compound	symmetry	system	method	result
Nb$_4$N$_3$	I4/mmm	F bound to the N vacancy, most stable of the nonequivalent N vacancy sites, F neighboring 6 Nb	r2SCAN	shortest F-Nb distance 2.33 Å; distance of F from the nearest ideal N site (a vacated one) 0.00 Å
niobium(III) nitride (NbN)	P$\bar{6}$m2	F$_\text{i}$, most stable position, F coordination: 3 Nb + 6 N	r2SCAN	shortest F-Nb distance 1.94 Å; shortest F-N distance 2.35 Å; distance of F from the nearest ideal Nb site 1.72 Å